When the reactant complex of the gas-phase ligand exchange MoO2Br2 + Ga(CH3)3 → MoO2(CH3)Br + Ga(CH3)2Br (singlet) is calculated with ωB97X-D3(BJ), the d(Mo–Br) for the bond broken by the reaction is 2.37 angstrom, the bond order (Mayer) of the Mo–Br bond broken on going from reactants to products is 1.08, the d(Ga–C) for the bond broken by the reaction is 1.98 angstrom, the bond order (Mayer) of the Ga–C bond broken on going from reactants to products is 1.00, the Mo-C internuclear distance for the bond formed in going from reactants to products is 3.63 angstrom and the MBO(Mo–C) for the bond formed during the reaction is 0.04.
When La_Hf in HZO (#7) (M_tot = 1 μ_B at q = 0, M_tot = 0 μ_B at q = -1) is calculated with r2SCAN (remark: the same atoms are lower as another defect), the ΔQ (0/-1) is 2.80 amu^½ Å and the maximum atomic displacement between charge states 0 and -1 is 0.19 angstrom.
When Nb_Al in rhombohedral lanthanum aluminate (#167) is calculated with r²SCAN with HSE06 band edges, the zero-phonon energy for hole capture at a centre of charge +1 is 4.02 eV, the lattice relaxation energy for hole capture by the +1 charge state is 0.95 eV, the average phonon energy for hole capture in charge state +1 is 83 meV, the lower limit of the Huang-Rhys parameter for hole capture at q = +1 is 11.5, the classical hole capture barrier from the configuration coordinate diagram (initial charge +1) is 2.48 eV and the free-to-bound emission linewidth at 300 K (hole capture in charge state +1) is 0.69 eV.
When interstitial Ta in amorphous Si₂N₂O (charge q = +2, EF − E_VBM = Eg/2, mean of the per-cell minimum-energy sites) is calculated with DD-PBE0 on r²SCAN geometries (remark: not checked against measurements; a learned potential made the glass; the guest binds to a flaw of the glass in some cells), the solution energy referenced to the isolated Ta atom is -4.83 eV.
We ran harmonic transition-state theory on r²SCAN+rVV10//rev-vdW-DF2 on the reaction RhCl(CO)2* + Al* → Rh(CO)2* + AlCl* on Rh(111) precovered with 11.9 Al per nm² (1.01 nm² cell) (remark: the same calculation in rev-vdW-DF2 missed its lab check on clean surfaces' barriers; a bond is so stretched that an adsorbate may be little more than its pieces; an adsorbed state may be short-lived; it may split as it lands; the surface itself rearranges; the layer rearranges into a higher form than its reference, and a lower one may exist; the search may have missed a lower arrangement of the layer; the barrier may be too low, as DFT didn't follow the whole path; no saddle, as the path falls straight to the products; the slab's lower magnetic state isn't used; may be too fast, as any rise to the separated fragments isn't counted) and found that its log₁₀(k1/s⁻¹), forward step, per site with θ = 1 for each adsorbed reactant, T = 200 °C is 13.0, its log₁₀(k1/s⁻¹), forward step, per site with θ = 1 for each adsorbed reactant, T = 300 °C is 13.1 and its log₁₀(k1/s⁻¹), forward step, per site with θ = 1 for each adsorbed reactant, T = 400 °C is 13.1.
We ran r2SCAN on an O atom (bonded to 3 Ga; 3.82 Å from the defect) at interstitial H (charge -1; as H on metal; nearest metals Ga at 1.7 Å, Ga at 1.8 Å, Ga at 2.8 Å, Ga at 3.0 Å and Ga at 3.6 Å) in amorphous gallium zinc oxide with an atomic Ga:Zn ratio of 5:1 (remark: such values missed their lab check; a learned potential made the glass; usually not the lowest form at this charge; includes a lasting rearrangement of the glass) and found that its C_Q (e²qQ/h) of ¹⁷O is 5.00 MHz and its electric field gradient asymmetry parameter is 0.57.
When an O atom (bonded to 1 In, 2 Ga and 1 Zn at 1.88 to 2.29 Å) in a-InGaZnO (In:Ga:Zn = 1:4:1) (quenched sample no. 5, free of defects) is calculated with r²SCAN with semicore states (remark: such values missed their lab check; a learned potential made the glass), the C_Q (e²qQ/h) of ¹⁷O is -4.15 MHz.
When an O atom (bonded to 3 In; 3.88 Å from the defect) at an O vacancy (charge 0; the missing O was bonded to 2 In and 2 Zn; nearest metals Zn at 1.5 Å, In at 1.9 Å, In at 2.3 Å, Zn at 2.3 Å and Zn at 3.5 Å) in a-InGaZnO (In:Ga:Zn = 3:1:1) is calculated with r2SCAN (remark: not checked against measurements; a learned potential made the glass; it may ionize in a larger cell; with the core hole its sign may differ), the O 1s binding energy shift in the initial-state approximation, relative to the O mean in the pristine film is -0.10 eV and the initial-state contribution to the O 1s binding energy shift, referenced to the same atom with no defect present is -0.08 eV.
We ran r²SCAN-D4//ωB97X-D3(BJ) on the gas-phase dissociation Mg(OiPr)2 → Mg(OiPr) + OiPr (remark: not checked against measurements) and found that its D_0 is 3.82 eV.
When the first intermediate in the aqueous cleavage of the Si-N bond of Si(NH2)2(OH)-N(SiH3)2 (a cluster model of silicon nitride) by HF with H3PO4 (3 further explicit waters, etchant at 1 mol/L, its parts already together, associative path; at this point: adduct) is calculated with B3LYP-D4/C-PCM, the Si-N bond distance (bond to the leaving group) is 1.757 angstrom.
We ran HSE06 on interstitial H close to the a-Al₂O₃/(2̄01)-oriented β-Ga₂O₃ interface (4.2 Å inside a-Al₂O₃ from interface 2, coordinated by 1 O (q = +1) or 2 Al (q = -1)) (remark: one site in one model) and found that its spin-only total magnetic moment of the supercell, charge state 0 is 1 μB, its atomic charge of H in the intrinsic atomic orbital basis, charge state 0 is 0.07 e and its largest atomic Hirshfeld spin population, on H, charge state 0 is 0.52 μB.
We ran r²SCAN on HSE06 geometries on a nearest-neighbor V_Si–V_O pair in zircon-type ZrSiO₄ (q = -1, S = 1/2, approximately C1 symmetry) (remark: this charge is never the stable one) and found that its total spin population on the O atoms is 1.00 electrons, its total spin population on the Si atoms is 0.01 electrons and its total spin population on the Zr atoms is -0.01 electrons.
We ran PBEsol on a Cl adatom on Ta(100) (remark: not checked against measurements) and found that its Eb of the adatom relative to the free atom (negative = bound) is -4.831 eV.
When the transition state of the gas-phase oxidative addition Ir(hfac)(CO)2 + SiH2Cl2 → Ir(SiH2Cl)(hfac)Cl(CO)2 (singlet path; hfac: hexafluoroacetylacetonate) is calculated with ωB97X-D3(BJ), the Si-Cl distance (breaking bond) is 2.22 angstrom, the MBO of the breaking Si–Cl bond is 0.83, the forming Ir–Si bond length is 2.59 angstrom, the Ir–Si Mayer bond order (forming bond) is 0.50, the forming Ir–Cl bond length is 2.51 angstrom and the Ir–Cl Mayer bond order (forming bond) is 0.36.
When an O atom (neighbours Ga at 1.83 Å (which has 4 O), Ga at 1.84 Å (4 O), Zn at 2.13 Å (4 O); 3.5 Å from the defect) at an O vacancy (charge +2; the missing O was bonded to 1 Ga and 2 Zn; nearest metals Ga at 1.9 Å, Zn at 2.6 Å, Zn at 3.0 Å, Ga at 3.0 Å and Zn at 3.6 Å) in amorphous gallium zinc oxide with an atomic Ga:Zn ratio of 1:2 (broadening of 1 eV, energy axis shifted so the ZnO peak matches experiment) is calculated with r²SCAN with half a core hole (remark: not checked against measurements; a learned potential made the glass), the oxygen K-edge photoabsorption cross section at peak 1 of 2 is 1.19 Mb and the peak absorption cross section at the oxygen K edge (2nd peak out of 2) is 0.68 Mb.
When the etch step (*Ge)2(*GeH)Ge(OCH3) + HF(g) → (*Ge)2GeF(OCH3) + *GeH2 (HF breaking the Ge-Ge dimer bond) on H/Ge(100)-(2×1) with H-Ge-Ge-H dimers (in-plane cell area of 1.28 nm²) is calculated with r²SCAN+rVV10 (remark: its k-points omit Γ, so the gap may be too wide), the computed electronic band gap of the thin slab prior to the step, with surface states included is 1.38 eV, the computed thin-slab bandgap (transition state, surface states included) is 1.20 eV and the computed thin-slab energy gap with the products still on the surface, taking surface states into account is 1.47 eV.
When the reaction Si-Si + H2S → Si-SH + H-Si of one molecule with one Si-Si bond in amorphous SiC:H dielectric whose H atomic fraction is 42% (represented by Si₄₀C₄₄H₆₀) (Si–Si scission at a site chosen as representative, 2.39 Å bond, target Si bound to 1 H, 2 C and 1 Si, leaving-group Si to 2 C and 2 Si at 95°, 115° and 130° to the cleaved bond) is calculated with PBE0-D3(BJ) on r²SCAN+rVV10 geometries (remark: the same calculation in r2SCAN+rVV10 missed its lab check on reaction energies; the glass is a bond-switching model), the energy of the product minus that of the free molecule plus the empty glass is 1.10 eV.
When a single Co adatom on bare monoclinic ZrO2(-111) (unreacted with the surface) is calculated with r²SCAN+rVV10 (remark: this method missed its lab check; rests on an intact structure that is metastable against reacting with the surface), the energy released on adsorbing a free atom from vacuum (positive if exothermic) is 2.06 eV.
We ran G0W0@ωB97X-D3(BJ)//ωB97X-D3(BJ) on gaseous MoO2Cl2(OH2) (name: aquadichlorodioxomolybdenum) (remark: not checked against measurements) and found that its BE of occupied level 7 (levels counted from the highest, degeneracies grouped) is 12.9 eV, its BE of occupied level 8 (levels counted from the highest, degeneracies grouped) is 14.5 eV, its BE of occupied level 9 (levels counted from the highest, degeneracies grouped) is 14.7 eV, its BE of occupied level 10 (levels counted from the highest, degeneracies grouped) is 14.8 eV, its BE of occupied level 11 (levels counted from the highest, degeneracies grouped) is 15.4 eV and its BE of occupied level 12 (levels counted from the highest, degeneracies grouped) is 17.0 eV.
When an O atom (of a hydroxyl; neighbours Ga at 1.85 Å (which has 4 O), In at 2.20 Å (6 O); H at 1.003 Å; 1.0 Å from the defect) at interstitial H (charge +1; as a hydroxyl; nearest metals Ga at 2.4 Å, Ga at 2.5 Å, In at 2.6 Å, Ga at 2.9 Å and In at 3.3 Å) in amorphous indium gallium oxide with an atomic In:Ga ratio of 1:2 is calculated with LAK with a full core hole on r²SCAN geometries (remark: such values missed their lab check; a learned potential made the glass; includes a lasting rearrangement of the glass), the O K-edge XANES onset shift (same atom, with defect minus without) is 0.70 eV and the O K-edge absorption centroid shift relative to the same atom without the defect is 0.59 eV.
We ran RPBE on r²SCAN geometries on Bi_C in tantalum hemicarbide (#164) (remark: not checked against measurements) and found that its dissolution energy of Bi with bulk Bi and diamond as reference states is 10.92 eV.
When Au_Ti in rutile titanium dioxide (#136) (spin-polarized, total moment 1 μB at charge state -2 and 0 μB at charge state -3, not the lowest-energy structure but a metastable one at charge state -2) is calculated with HSE06 (remark: depends on the cell's size; a lower state was found), the charge-state transition level (−3/−2) referenced to the VBM is 2.52 eV and the charge-state transition level (−3/−2) under the CBM is 0.90 eV.
We ran r²SCAN on HSE06 geometries on Ta_Al in sapphire (alumina) (charge -1, spin 3/2, about C3 symmetry, nucleus: Al with 6 O at 1.84 to 2.01 Å, 3.51 Å from the atom with the most spin, mean of 3 alike) and found that its e²qQ/h of ²⁷Al is -6.64 MHz and its net unpaired spin inside the atomic Voronoi polyhedron is 0.005 electrons.
When H_i defect in amorphous In-Nb oxide, cation ratio In:Nb = 5:1 (per-site values, averaged) is calculated with HSE06 (relaxed in HSE06) (remark: a learned potential made the glass; not checked against measurements; in r2SCAN it would probably ionise first at some sites), the smallest activation energy for an elementary H jump between metal cations, charge state -1 is 0.96 eV.
When an intermediate in the gas-phase ligand metathesis SnCl₂ + BBr₃ → SnBrCl + BBr₂Cl (2S+1 = 1, both reactant-side and product-side bonds present) is calculated with PW6B95-D3(BJ)//ωB97X-D3(BJ) (remark: not checked against measurements), the enthalpy minus the summed enthalpies of the isolated reactants, all at 298 K is -41.9 kJ mol⁻¹.
When a nearest-neighbor O_N–Li_Ga pair in wurtzite gallium nitride (#186) (Q = +1, S = 1, ~C1) is calculated with r²SCAN on HSE06 geometries, the total spin population on the Ga atoms is -0.05 electrons, the total spin population on the Li atoms is 0.05 electrons, the total spin population on the N atoms is 2.00 electrons and the total spin population on the O atoms is 0.01 electrons.
When a nearest-neighbor V_O–Si_La pair in hexagonal lanthanum oxide (#164) (charge 0, spin 1/2, on the O site with 4 La at a mean 2.39 Å, about Cs symmetry, nucleus: La with 7 O at 2.33 to 2.77 Å, 3.85 Å from the atom with the most spin, mean of 2 alike) is calculated with HSE06 (remark: hardly checked against measurements for such a metal; this charge is never the stable one; the orbital term is left out, and may be large; the isotropic part lacks core polarization), the ¹³⁹La A-tensor principal component (smallest in magnitude) is 15.9 MHz, the intermediate-magnitude principal value of the ¹³⁹La hyperfine tensor is 16.8 MHz and the ¹³⁹La A-tensor principal component (largest in magnitude) is 17.2 MHz.
We ran TASK on r²SCAN geometries on Sn-substituted GaSb (F-43m, Ga-site dopant fraction 6.25%, dopant concentration 1.1×10²¹ cm⁻³) (neutral dopants in a periodic supercell, lattice constants fixed at the undoped r2SCAN+rVV10 values, without SOC) (remark: not checked against measurements) and found that its free-electron-to-donor ratio n/ND is 1.
We ran RPBE//r²SCAN+rVV10 on the reaction Cu(acac)2 → Cu(acac)* + acac* (dissociative adsorption) on bare Ir(111) (1.02 nm² cell) (remark: r2SCAN+rVV10 missed its lab check on barriers; a higher saddle may lie on the way; a lower path may exist; crowded by its periodic images; the saddle covers only a later part of the step; the saddle covers only part of the step) and found that its reverse barrier height Eb,rev is 0.52 eV.
When a-SiOC with 9% C and no H, with a single Co interstitial (net charge 0, mean of the cells) is calculated with PBEsol on r²SCAN geometries (remark: not checked against measurements; the glass is a bond-switching model; an electronic state is unsure), the barrier for 10 Å migration out of its deepest site is 2.36 eV.
We ran r²SCAN + T-matrix and Boltzmann transport on Gd on In's site in bixbyite In2O3 (Ia-3) (C2-symmetric In site, neutral, 1e20 defects/cm³) (remark: this method missed its lab check) and found that its LTC at 300 K with a 20 nm boundary MFP is 3.66 W/m-K, its LTC at 300 K with a 100 nm boundary MFP is 6.05 W/m-K and its LTC at 300 K with a 1000 nm boundary MFP is 10.2 W/m-K.
When diffusion of the pair of substitutional Cl and a vacancy on Si sites along the coincidence interface of tetragonal MoSi2(110) with Ta-terminated WC-type TaN(0001) (matched at 4:9 surface cells, rotated by 0.1°, TaN strained by 2.8% and 2.5%) is calculated with r2SCAN (remark: this method missed its lab check; an idealized interface; may depend on the cell's width), the migration barrier Em, [1̄11] direction is 3.00 eV, the in-plane diffusion barrier normal to [1̄11] is 3.00 eV, the lowest-direction migration energy relative to bulk is 1.48 eV and the migration barrier in the easiest direction minus the bulk's, plus the segregation energy is -0.74 eV.